Computed values

1. Sn<sub>2</sub>Ag<sub>2</sub>LaSr [No. 164], at the lattice parameters of SrLaAg<sub>2</sub>Ge<sub>2</sub>: r2SCAN+SOC density of states within about 0.2 eV of the Fermi level 0.497 states/eV per atom
2. Ag<sub>2</sub>V<sub>3</sub> [No. 139]: r2SCAN+SOC density of states within about 0.2 eV of the Fermi level 0.738 states/eV per atom
3. AgSF6 [Fm-3m]: DFT (PBEsol) density of states within about 0.2 eV of the Fermi level 0.173 states/eV per atom, shear modulus (Hill average) 9.86 GPa, Young's modulus (Hill average) 27.20 GPa, elastic constant C11 79.04 GPa, elastic constant C12 17.10 GPa, elastic constant C44 3.40 GPa
4. ordered Hf<sub>3</sub>Te<sub>0.5</sub>Se<sub>1.5</sub> [No. 38], under biaxial strain of +1.5% in the (001) plane: rVV10 density of states within about 0.2 eV of the Fermi level 0.403 states/eV per atom, energy relative to the unstrained cell 7.167 meV/atom, mean in-plane stress, positive in tension 3.158 GPa
5. ordered Hf<sub>1.5</sub>Ti<sub>0.5</sub>Rh [No. 99], under biaxial strain of -2.25% in the (001) plane: TASK density of states within about 0.2 eV of the Fermi level 0.514 states/eV per atom
6. Ag2Au [I4/mmm]: OFR2 density of states within about 0.2 eV of the Fermi level 0.283 states/eV per atom, mean Fermi velocity 11.66 10⁵ m/s
7. VNbTiN<sub>3</sub> [No. 8]: r2SCAN meta-GGA density of states within about 0.2 eV of the Fermi level 0.573 states/eV per atom, Drude plasma energy (mean over directions) 2.972 eV, resistivity times mean free path, ρλ (mean over directions) 14.32 10⁻¹⁶ Ω m²
8. Al<sub>3</sub>Cu<sub>2</sub>Ta [No. 123]: HSE06 hybrid DFT density of states within about 0.2 eV of the Fermi level 0.291 states/eV per atom
9. Pt<sub>3</sub>Sc<sub>2</sub>Ca [No. 123]: r2SCAN meta-GGA density of states within about 0.2 eV of the Fermi level 0.523 states/eV per atom
10. L11 PtAg [R-3m]: AM05 density of states within about 0.2 eV of the Fermi level 0.407 states/eV per atom, mean Fermi velocity 8.360 10⁵ m/s
11. VS [Cm], on the lattice of NbS: r2SCAN meta-GGA density of states within about 0.2 eV of the Fermi level 0.648 states/eV per atom, mean Fermi velocity 1.437 10⁵ m/s, spin polarisation near the Fermi level 51.45 %, largest spin moment on one atom 1.787 μB
12. C54 TiGe2 [Fddd], +1% biaxial strain in the (100) plane: MS-PBEl density of states within about 0.2 eV of the Fermi level 0.364 states/eV per atom, energy relative to the unstrained cell 2.985 meV/atom, mean in-plane stress, positive in tension 2.897 GPa